{"formula": "BaSrZr2O6", "sg": "P4/mmm", "case": "+0.75% biaxial strain in the (001) plane", "xc": "GGA-PBE", "volume per atom [Å^3/atom]": 15.0}